Simulation summary

Formula	Space group	System	Functional	Remark	Result	experiment
CsF₂Rb(11-20)	No. 166	4.2 Å slab	DFT-PBE	-	ionization energy 5.39 eV	-
MgO₂Zn	No. 156	neutral magnesium vacancy (VMg), -4.5% biaxial strain in the (0001) plane, 36-atom supercell	PBE+D3	doubtful: the moment doesn't fit the electron count, so bands are partly filled on this k-mesh	net spin moment of the cell 1.77 μB; largest spin moment on one atom 0.301 μB	-
Fe3C	Pnma	Mn substituting for Fe (13-fold site), 1 in 24	DFT-PBEsol	-	substitution energy -0.06 eV	-
BInP₂	No. 160	-	DFT-PBEsol	-	theoretical band gap 0.00 eV	-
Ge₂S₃Se	-	arsenic incorporated on the selenium sublattice (AsSe) in a sheet, 1 of 6 replaced	PW91	doubtful	work function 5.37 eV	-
Ge₃Si₂Sn(1 0 0)	No. 119	d_slab = 6.1 Å, hydrogen termination	DFT (LDA)	-	ionization energy 4.35 eV	-
AlGa2P2As	Imm2	-	PET-MAD-S 1.6 (machine-learned potential)	-	bulk modulus 74 GPa	-
boron antimonide(1 1 0)	No. 216	3.7 Å slab	vdW-DF-cx	-	ionization energy 4.96 eV	-
barium manganese arsenide	No. 139	strontium incorporated on the barium sublattice (SrBa), 1 of 5 replaced	DFT-r2SCAN	-	density of states within about 0.4 eV of the Fermi level 0.079 states/eV per atom; net spin moment of the cell 0.000 μB; largest spin moment on one atom 3.791 μB	-
HfSSe	No. 187	arsenic incorporated on the selenium sublattice (AsSe), 1 of 8 replaced	PW91	doubtful: it includes the strain energy of another functional's geometry	substitution energy 1.80 eV	-
marcasite iron disulfide	-	-	DFT-PBEsol	-	energy of formation -0.71 eV/atom	formation enthalpy -169.4 kJ/mol (marcasite, 298 K)
B2Te5	I4/m	(100) surface, 7.6 Å film	DFT-HSE06	-	theoretical smallest direct gap 1.541 eV	-
zircon-type lanthanum vanadate(1 1 0)	-	10.5 Å slab	DFT (LDA)	-	electron affinity 4.59 eV	-
aluminum vanadate	No. 186	zinc incorporated on the aluminum sublattice (Zn_Al), 1 of 6 replaced	DFT-HSE06	-	theoretical widest gap near the Fermi level 4.353 eV; theoretical gap between filled and empty levels 0.075 eV; net spin moment of the cell 1 μB; largest spin moment on one atom 0.105 μB	-
S₄SeTeZn₆	No. 156	neutral selenium self-interstitial (Seᵢ), calculated in a cell of 36 atoms	DFT-PBEsol	-	theoretical widest gap near the Fermi level 0.797 eV; theoretical gap between filled and empty levels 0.797 eV	-
strontium fluoride	No. 139	lanthanum incorporated on the strontium sublattice (LaSr), -2.25% (001) epitaxial strain, dopant fraction 1/8	DFT-r2SCAN	doubtful: it includes the strain energy of another functional's geometry	substitution energy 1.97 eV	-